Calculated properties

tetragonal PdNi9Cr2 (P4/mmm, #123) was studied in r2SCAN, where its magnetic moment equals 0.37 μB/atom.